Computed values

As segregated at the Σ5 (210)[001] symmetric tilt grain boundary in bcc Mo, A = 0.89 nm² per solute by DFT (r2SCAN) (remark: this method missed its lab check) => segregation energy from a substitutional site in bulk Mo (negative if bound) (most stable site) -1.61 eV